Computed values

Q: What does ωB97M-V//ωB97X-D3(BJ) give for the gas-phase dissociation SeH(NH2)⁺ → Se(NH2)⁺ + H (remark: not checked against measurements; spin-contaminated)?
A: The 0 K dissociation energy is 2.92 eV.